ordered Hf0.5Zr0.5SiO4 [I-4m2, #119] by DFT (r2SCAN) -> vibrational contribution to the free energy at 50 K 88 meV/atom, vibrational contribution to the free energy at 100 K 88 meV/atom, vibrational contribution to the free energy at 200 K 82 meV/atom, vibrational contribution to the free energy at 298 K 70 meV/atom, vibrational contribution to the free energy at 600 K 1 meV/atom, vibrational contribution to the free energy at 1000 K -142 meV/atom
Y-Pd-Ga compound YPdGa2 [Cmcm, #63] by DFT (r2SCAN) -> vibrational contribution to the free energy at 50 K 25 meV/atom, vibrational contribution to the free energy at 100 K 21 meV/atom, vibrational contribution to the free energy at 200 K -1 meV/atom, vibrational contribution to the free energy at 298 K -34 meV/atom, vibrational contribution to the free energy at 600 K -178 meV/atom, vibrational contribution to the free energy at 1000 K -430 meV/atom
barium aluminum phosphide (Ba3AlP3) [Cmce, #64] by r2SCAN+rVV10 -> vibrational contribution to the free energy at 50 K 30 meV/atom, vibrational contribution to the free energy at 100 K 25 meV/atom, vibrational contribution to the free energy at 200 K 3 meV/atom, vibrational contribution to the free energy at 298 K -30 meV/atom, vibrational contribution to the free energy at 600 K -174 meV/atom, vibrational contribution to the free energy at 1000 K -423 meV/atom
L12 Ni3Ge by DFT (r2SCAN) -> vibrational contribution to the free energy at 50 K 36 meV/atom, vibrational contribution to the free energy at 100 K 34 meV/atom, vibrational contribution to the free energy at 200 K 19 meV/atom, vibrational contribution to the free energy at 298 K -6 meV/atom, vibrational contribution to the free energy at 600 K -126 meV/atom, vibrational contribution to the free energy at 1000 K -343 meV/atom
ordered K0.75Li0.25Si [Pnma, #62] by DFT (r2SCAN) -> vibrational contribution to the free energy at 50 K 35 meV/atom, vibrational contribution to the free energy at 100 K 31 meV/atom, vibrational contribution to the free energy at 200 K 10 meV/atom, vibrational contribution to the free energy at 298 K -20 meV/atom, vibrational contribution to the free energy at 600 K -155 meV/atom, vibrational contribution to the free energy at 1000 K -392 meV/atom
AuSO4 (gold(II) sulfate) [P-1, #2] by r2SCAN+rVV10 -> vibrational contribution to the free energy at 50 K 87 meV/atom, vibrational contribution to the free energy at 100 K 84 meV/atom, vibrational contribution to the free energy at 200 K 72 meV/atom, vibrational contribution to the free energy at 298 K 53 meV/atom, vibrational contribution to the free energy at 600 K -35 meV/atom, vibrational contribution to the free energy at 1000 K -204 meV/atom
orthorhombic TcSrO3 by DFT (r2SCAN) -> vibrational contribution to the free energy at 50 K 60 meV/atom, vibrational contribution to the free energy at 100 K 58 meV/atom, vibrational contribution to the free energy at 200 K 48 meV/atom, vibrational contribution to the free energy at 298 K 29 meV/atom, vibrational contribution to the free energy at 600 K -65 meV/atom, vibrational contribution to the free energy at 1000 K -245 meV/atom
RbZnSO4Cl [P2_1/c, #14] by DFT (r2SCAN) -> vibrational contribution to the free energy at 50 K 71 meV/atom, vibrational contribution to the free energy at 100 K 67 meV/atom, vibrational contribution to the free energy at 200 K 50 meV/atom, vibrational contribution to the free energy at 298 K 26 meV/atom, vibrational contribution to the free energy at 600 K -83 meV/atom, vibrational contribution to the free energy at 1000 K -282 meV/atom
gadolinium yttrium oxide (Gd7YO12) [I2_12_12_1, #24] by DFT (r2SCAN) -> vibrational contribution to the free energy at 50 K 54 meV/atom, vibrational contribution to the free energy at 100 K 52 meV/atom, vibrational contribution to the free energy at 200 K 41 meV/atom, vibrational contribution to the free energy at 298 K 21 meV/atom, vibrational contribution to the free energy at 600 K -77 meV/atom, vibrational contribution to the free energy at 1000 K -265 meV/atom
Li3P7 (trilithium heptaphosphide) [P2_12_12_1, #19] by DFT (r2SCAN) -> vibrational contribution to the free energy at 50 K 51 meV/atom, vibrational contribution to the free energy at 100 K 49 meV/atom, vibrational contribution to the free energy at 200 K 37 meV/atom, vibrational contribution to the free energy at 298 K 16 meV/atom, vibrational contribution to the free energy at 600 K -86 meV/atom, vibrational contribution to the free energy at 1000 K -279 meV/atom
CsDyCdTe3 [Cmcm] by r2SCAN+rVV10 -> vibrational contribution to the free energy at 50 K 14 meV/atom, vibrational contribution to the free energy at 100 K 5 meV/atom, vibrational contribution to the free energy at 200 K -28 meV/atom, vibrational contribution to the free energy at 298 K -74 meV/atom, vibrational contribution to the free energy at 600 K -258 meV/atom, vibrational contribution to the free energy at 1000 K -563 meV/atom
cerium rhodium arsenide (CeRhAs) [Pnma, #62] by DFT (r2SCAN) -> vibrational contribution to the free energy at 50 K 23 meV/atom, vibrational contribution to the free energy at 100 K 17 meV/atom, vibrational contribution to the free energy at 200 K -9 meV/atom, vibrational contribution to the free energy at 298 K -46 meV/atom, vibrational contribution to the free energy at 600 K -204 meV/atom, vibrational contribution to the free energy at 1000 K -473 meV/atom
strontium calcium tin selenide (SrCa2SnSe4) [P2/m, #10] by r2SCAN+rVV10 -> vibrational contribution to the free energy at 50 K 23 meV/atom, vibrational contribution to the free energy at 100 K 17 meV/atom, vibrational contribution to the free energy at 200 K -7 meV/atom, vibrational contribution to the free energy at 298 K -43 meV/atom, vibrational contribution to the free energy at 600 K -197 meV/atom, vibrational contribution to the free energy at 1000 K -461 meV/atom
bismuth indium iridium oxide (BiIn2IrO8) [Cmmm, #65] by DFT (r2SCAN) -> vibrational contribution to the free energy at 50 K 65 meV/atom, vibrational contribution to the free energy at 100 K 63 meV/atom, vibrational contribution to the free energy at 200 K 53 meV/atom, vibrational contribution to the free energy at 298 K 36 meV/atom, vibrational contribution to the free energy at 600 K -54 meV/atom, vibrational contribution to the free energy at 1000 K -228 meV/atom
rubidium sodium holmium fluoride (Rb2NaHoF6) [I4/m, #87] by DFT (r2SCAN) -> vibrational contribution to the free energy at 50 K 34 meV/atom, vibrational contribution to the free energy at 100 K 29 meV/atom, vibrational contribution to the free energy at 200 K 7 meV/atom, vibrational contribution to the free energy at 298 K -25 meV/atom, vibrational contribution to the free energy at 600 K -164 meV/atom, vibrational contribution to the free energy at 1000 K -407 meV/atom
CdI2 [R-3m] by r2SCAN+rVV10 -> vibrational contribution to the free energy at 50 K 12 meV/atom, vibrational contribution to the free energy at 100 K 2 meV/atom, vibrational contribution to the free energy at 200 K -34 meV/atom, vibrational contribution to the free energy at 298 K -83 meV/atom, vibrational contribution to the free energy at 600 K -276 meV/atom, vibrational contribution to the free energy at 1000 K -592 meV/atom